unsupported slab model of β-Ga2O3(100) built from 6 cation layers of the C2/m crystal, indexed on a 12.2 × 3.0 × 5.8 Å cell, 2×1 cell, bare, doped with 1 Si for Ga and 1 N for O per 35 Å² cell, dopants in the second cation layer | r2SCAN+rVV10 (remark: this method missed its lab check) | dopant segregation energy referenced to the film's central layers (negative when segregation is favoured) -0.144 eV per Si
substrate-free (0001) slab of 6 cation planes cut from hexagonal La2O3 (space group P-3m1), indexed on a 3.9 × 3.9 × 6.1 Å cell, 2×2 cell, bare, doped with 1 Si for La and 1 N for O per 53 Å² cell, dopants in the outermost cation layer | r2SCAN+rVV10 (remark: this method missed its lab check; includes a lasting rearrangement of the host) | dopant segregation energy referenced to the film's central layers (negative when segregation is favoured) -1.561 eV per Si
a free-standing (101) film of 6 cation layers cut from tetragonal (P42/nmc) ZrO2, indexed on a 3.6 × 3.6 × 5.2 Å cell, 1×2 cell, bare, doped with 1 Si for Zr per 91 Å² cell, dopants in the second cation layer | LDA on r2SCAN+rVV10 geometries (remark: the same calculation in r2SCAN+rVV10 missed its lab check) | dopant segregation energy referenced to the film's central layers (negative when segregation is favoured) -0.140 eV per Si